{"compound": "α-cristobalite SiO2(101) with 4.9 single silanols per nm²", "system": "band of the bend of OH bonded to Hf and Si (one mode per cell) at the reacting site after the step O-SiMe3* + HfCl4 → O-HfCl3* + SiMe3Cl (earlier: SiMe3(NMe2) binds at O-H and loses NMe2 as HNMe2), 1.6 nm² cell", "method": "rev-vdW-DF2", "remark": "not checked against measurements; the product may have lower forms", "surface-normal component of the infrared intensity per cell [km/mol]": 110}
{"compound": "the gas-phase insertion B(CH3)3 + SiCl2 → CH3B(CH3)SiCl2CH3", "method": "ωB97X-D3(BJ)", "length of the first reactant's boron–carbon bond undergoing reaction [Å]": 1.58, "BO_Mayer(B–C) of the reacting bond in reactant 1": 1.19, "q_Hirshfeld(B) in the first reactant [e]": 0.20}
{"compound": "bare GaN(10-10)", "system": "ordered monolayer of the phosphonic acid C7H9O3P (R-PO(OH)2 → RPO3H* + H*, R = benzyl, H* on a surface anion), 2.43 molecules per nm², 2 per cell", "method": "r2SCAN+rVV10 on rev-vdW-DF2 geometries", "remark": "not checked against measurements; protons moved, so the layer isn't quite the equation's product", "grafting energy per molecule from the vapour onto the ungrafted surface (favourable when negative) [eV]": -6.18}
{"compound": "amorphous indium gallium zinc oxide with an atomic ratio of In:Ga:Zn = 1:4:1", "system": "In atom (bonded to 6 O at 2.10 to 2.47 Å), defect-free, melt-quenched sample 8", "method": "HSE06 on r2SCAN geometries", "remark": "such values missed their lab check, which had only other elements; a learned potential made the glass", "indium-115 quadrupolar coupling C_Q [MHz]": 168}
{"compound": "the aqueous cleavage of the Ge-Si bond of GeH2(OH)-SiH3 (a cluster model of SiGe) by HF with H3O⁺", "system": "3 further explicit waters, etchant at 1 mol/L, its parts already together, direct path with no adduct", "method": "LC-ωPBE-D3(BJ)/SMD//B3LYP-D4", "remark": "this method missed its lab check; ωB97M-V's barriers for Ge and SiGe are far above those from measured etch rates", "largest free energy barrier at 25 °C measured from the reactants or any preceding minimum [kJ/mol]": 181.1, "log10 k (Eyring, per bond, k in s⁻¹, 25 °C, 1 M preassociated etchant)": -18.9}
{"compound": "ferroelectric LiNbO3", "space_group": "R3c", "system": "Ar_{i} center", "method": "DD-RSH-CAM", "remark": "the carriers may be the host's own; a lower state may be missing; a less sure level; the guest may have taken a host atom's site; this method missed its lab check", "charge-state transition level (3+/4+) referenced to the VBM [eV]": 2.11, "charge-state transition level (3+/4+) under the CBM [eV]": 4.08, "charge-state transition level (2+/3+) referenced to the VBM [eV]": 2.42, "charge-state transition level (2+/3+) under the CBM [eV]": 3.77, "charge-state transition level (0/2+) referenced to the VBM [eV]": 2.72, "charge-state transition level (0/2+) under the CBM [eV]": 3.47}
{"compound": "pre-reaction complex of the gas-phase protolysis AlH(CH3)2 + CH3C(O)OH → Al(CH3C(O)O)(CH3)2 + H2", "system": "multiplicity = 1", "method": "r2SCAN-D4//ωB97X-D3(BJ)", "remark": "not checked against measurements", "enthalpy relative to the separated reactants at 298 K [kJ/mol]": -125.8}
{"compound": "diffusion of subsurface N toward the Al-terminated RuAl(100) surface", "system": "nitrogen overlayer of 5.6 atoms/nm² (4 per cell), most loosely bound atom migrating from its most stable interstitial site in the top 2.15 Å to its most stable adsorption site, others left adsorbed", "method": "BEEF-vdW on rescaled rev-vdW-DF2 geometries", "remark": "not checked against measurements; metastable, as a structure with another adatom moved lies lower; the saddle leads to a state with another adatom moved; not the effective barrier, as the route passes a lower minimum that would trap the atom", "transition-state energy relative to the initial state, excluding zero-point energy [eV]": 0.08}
{"compound": "a single Pb adatom on monolayer 1T-PtSe2", "method": "rev-vdW-DF2", "remark": "the same calculation in r2SCAN+rVV10 missed its lab check on barriers", "surface migration energy by the hopping mechanism, easiest direction [eV]": 0.127}
{"compound": "AlAs", "system": "Be_{Al}-Te_{As} complex, charge 0, atom: Te with 1 Be at 2.54 Å and 3 Al at 2.67 Å, part of the defect", "method": "r2SCAN ΔSCF", "remark": "such values missed their lab check, which had only other elements; one k-point can split like atoms by about 0.3 eV", "Te 3d BE shift referenced to the tellurium-on-arsenic defect with charge +1 [eV]": -0.51, "initial-state component of the Te 3d XPS chemical shift, referenced to tellurium substituting for arsenic in the +1 charge state [eV]": -0.52, "core-hole screening contribution to the Te 3d binding-energy shift with respect to substitutional Te_As with charge +1 [eV]": 0.01}
{"compound": "surface reaction Mo(NH)Br4(ads) → Mo(HBr)NBr3(ads) on Mo/N-terminated β-Mo2N(001)", "method": "rev-vdW-DF2", "remark": "this method missed its lab check; no saddle was found on the path", "activation energy along the proposed path, from the adsorbed reactant [eV]": 1.68}
{"compound": "wurtzite AlN", "space_group": "P63mc", "system": "Si on Al's site next to Y on Al's site, in its lowest form at each charge", "method": "DD-r2SCAN", "remark": "not checked against measurements", "charge-state +1 relaxation volume, Fermi level pinned to the valence band edge [Å³]": 9.0, "V_rel (q = +1, EF = CBM) [Å³]": 16.1, "dΔE_f/dε for (001) in-plane biaxial strain (positive in tension), q = +1, εF = 0 at the VBM [meV/%]": -144, "strain derivative of the defect formation energy for uniaxial stress along [100] (tensile strain positive), charge state +1, EF at the VBM, minimum over defect orientations [meV/%]": -75, "upper limit over orientations of the formation energy vs. tensile strain slope, uniaxial stress along [100], charge +1, Fermi energy at the valence band edge [meV/%]": -39}
{"compound": "monoclinic HfO2", "space_group": "P2_1/c", "system": "C_{O}-V_{O} complex, 4-fold Hf-coordinated O site (mean distance 2.20 Å) and 3-fold Hf-coordinated O site (mean distance 2.08 Å), total magnetic moment 0 μB for q = +2 and 1 μB for q = +1, metastable configuration for q = +1", "method": "r²SCAN", "remark": "it has rearranged away from the named sites; one charge is never the lowest (negative U); from an extrapolated curve; such values missed their lab check", "energy released on relaxing charge state +1 from the equilibrium geometry of charge state +2 to its own [eV]": 1.07}
{"compound": "initially bare cubic TaN(100), then modified (N replaced by O: 1.3 per nm²)", "system": "recoil ejection of O from the surface, single recoil event of 9.049 eV, outermost O knocked outward at 0° to the surface normal, 1 O-Ta bond to the substrate, 0.77 nm² supercell at 0 K", "method": "r2SCAN molecular dynamics", "maximum restoring force on the O atom [eV/Å]": 7.55, "upward displacement of the O atom at maximum force [Å]": 0.44, "polar ejection angle θ as the O clears the surface [°]": 3, "lateral kinetic energy of the O atom as it clears the surface [eV]": 0.00, "E_kin of the slab at the instant the ejected O clears the surface [eV]": 0.08, "max. displacement in the slab as the O gets clear [Å]": 0.15}
{"compound": "cyclo[CCHCH2CHCCHCH2CH]_ad + O_ad → cyclo[CCCH2CHCCHCH2CH]_ad + OH_ad on the (111) surface of Pt", "method": "optB88-vdW//rev-vdW-DF2", "remark": "the same calculation in rev-vdW-DF2 missed its lab check", "barrier height from the separately adsorbed reactants [eV]": 1.52}
{"compound": "Si dangling bond with three O back-bonds near the nitrided SiO2/Si0.75Ge0.25(110) interface, with the Si0.75Ge0.25 strained to Si", "system": "6.1 Å into the amorphous SiO2 from interface 1, total charge +1, reaction: Si-H + H on an anion → bare Si + H2", "method": "HSE", "remark": "one path at one site in one model; this method missed its lab check", "forward energy barrier [eV]": 0.56, "barrier height for the reverse reaction [eV]": 0.15, "energy change of the reaction (products minus reactants) [eV]": 0.40}